Computed values

| Crystal | System | Functional | Remark | Result |
|---|---|---|---|---|
| amorphous SiO2 surface with an OH density of 4.1 nm⁻² | reaction [C6H5O]* + Ru(tmm)(CO)3 → [C6H5O]Ru(tmm)(CO)2* + CO (Ru(tmm)(CO)3 = tricarbonyl(trimethylenemethane)ruthenium) at a full inhibitor layer of phenol (bound by phenol + OH* → C6H5O* + H2O; 4.1 per nm²), lateral cell area 1.45 nm², under 10 Pa of gas | transition-state theory on optB88-vdW//r²SCAN+rVV10 | not checked against measurements; from a constrained structure, not a true saddle; one patch of a glass that a learned potential made; the final products' energy is unknown; the slab has a lower form; with estimated vibrations | log10 of the net rate per site in s⁻¹, ignoring competing reactions (150 °C) -48.1; log10 of the net rate per site in s⁻¹, ignoring competing reactions (250 °C) -39.2; log10 of the net rate per site in s⁻¹, ignoring competing reactions (350 °C) -33.2 |
| amorphous HfO2 surface with an OH density of 6.7 nm⁻² | reaction [C6H6O3P]* + HfCl4 → Cl* + [C6H6O3P]HfCl3* at a full inhibitor layer of phenylphosphonic acid (bound by PhPO3H2 + OH* → PC6H5O3* + H* + H2O; 3.3 per nm²), lateral cell area 1.19 nm², under 10 Pa of gas | transition-state theory on HSE06-D3(BJ)//r²SCAN+rVV10 | not checked against measurements; from a constrained structure, not a true saddle; in the adsorbed product the ligand only bridges to the surface; one patch of a glass that a learned potential made; the product can fall back, so it assumes a further step that takes 1 s; the top may be a constrained point on the way into the layer; the top of the way in, as none of the reaction's own was located; with estimated vibrations | log10 of the net rate per site in s⁻¹, ignoring competing reactions (150 °C) 2.3; log10 of the net rate per site in s⁻¹, ignoring competing reactions (250 °C) -0.8; log10 of the net rate per site in s⁻¹, ignoring competing reactions (350 °C) -3.0 |
| pristine W(110) | reaction [C4H10O3Si]H* + HfCp(NMe2)3 → [C4H10O3Si]Hf(C5H5)(NMe2)2* + HNMe2 (HfCp(NMe2)3 = (cyclopentadienyl)tris(dimethylamido)hafnium) at a full inhibitor layer of butyltrihydroxysilane (bound by Si(nBu)(OH)3 → SiC4H11O3* + ½ H2; 5.4 per nm²), less one molecule per cell,, lateral cell area 1.48 nm², under 10 Pa of gas | transition-state theory on rev-vdW-DF2//r²SCAN+rVV10 | not checked against measurements; a product has no bond to the surface, and might desorb; an unconfirmed saddle; the reference layer relaxed to a lower form; the separated products may be too high; with estimated vibrations | log10 of the net rate per site in s⁻¹, ignoring competing reactions (150 °C) -18.0; log10 of the net rate per site in s⁻¹, ignoring competing reactions (250 °C) -15.9; log10 of the net rate per site in s⁻¹, ignoring competing reactions (350 °C) -14.5 |
| pristine Cu(111) | reaction Hf(MeCp)2Me2 → C14H19Hf* + H* (by C-H scission; Hf(MeCp)2Me2 = dimethylbis(methylcyclopentadienyl)hafnium), lateral cell area 1.48 nm², under 10 Pa of gas | transition-state theory on rev-vdW-DF2//r²SCAN+rVV10 | this method missed its lab check on sticking probabilities; assumes that the H is carried off | log10 of the net rate per site in s⁻¹, ignoring competing reactions (150 °C) -5.5; log10 of the net rate per site in s⁻¹, ignoring competing reactions (250 °C) -4.6; log10 of the net rate per site in s⁻¹, ignoring competing reactions (350 °C) -3.9; log10 of the net rate per site in s⁻¹, ignoring competing reactions (450 °C) -3.4 |
| pristine Ru(0001) | reaction Hf(NMe2)4 → C8H23HfN4* + H* (by C-H scission; Hf(NMe2)4 = tetrakis(dimethylamido)hafnium) at a full inhibitor layer of 1,2-ethanedithiol (bound by ethanedithiol → C2H5S2* + ½ H2; 3.2 per nm²), less one molecule per cell,, lateral cell area 1.57 nm², under 10 Pa of gas | transition-state theory on r²SCAN+rVV10 | not checked against measurements; assumes that the H is carried off; with estimated vibrations | log10 of the net rate per site in s⁻¹, ignoring competing reactions (150 °C) -1.8; log10 of the net rate per site in s⁻¹, ignoring competing reactions (250 °C) -2.8; log10 of the net rate per site in s⁻¹, ignoring competing reactions (350 °C) -3.4 |
| TiN(111), with a full layer of O in the places of the next N, and H on one O in three, carrying the product of O-H* + Ru(acac)2(CO)2 → O-Ru(acac)(CO)2* + Hacac | reaction Ru(acac)(CO)2* + H2 → RuH(CO)2* + Hacac, 1.62 nm² cell, gas at 10 Pa | transition-state theory on r²SCAN+rVV10 | not checked against measurements; the precursor's own reaction is doubtful | log10 of the net rate per site in s⁻¹, ignoring competing reactions (150 °C) -11.1; log10 of the net rate per site in s⁻¹, ignoring competing reactions (250 °C) -8.5; log10 of the net rate per site in s⁻¹, ignoring competing reactions (350 °C) -6.7; log10 of the net rate per site in s⁻¹, ignoring competing reactions (450 °C) -5.4 |
| pristine Pt(111) | reaction HfCp(NMe2)3 → Hf(NMe2)3* + C5H5* (HfCp(NMe2)3 = (cyclopentadienyl)tris(dimethylamido)hafnium), lateral cell area 1.07 nm², under 10 Pa of gas | transition-state theory on r²SCAN+rVV10 | this method missed its lab check on sticking probabilities; a lower path may exist; crowded by its periodic images; its electronic state is in doubt; with estimated vibrations | log10 of the net rate per site in s⁻¹, ignoring competing reactions (150 °C) -1.2; log10 of the net rate per site in s⁻¹, ignoring competing reactions (250 °C) 1.7; log10 of the net rate per site in s⁻¹, ignoring competing reactions (350 °C) 3.5; log10 of the net rate per site in s⁻¹, ignoring competing reactions (450 °C) 4.0 |